ordered Hf₀.₇₅Ti₀.₂₅C (space group Pm-3m) | r2SCAN (remark: doubtful: it includes the strain energy of another functional's geometry) | energy of mixing from TiC and HfC in the Fm-3m structure 43.58 meV/atom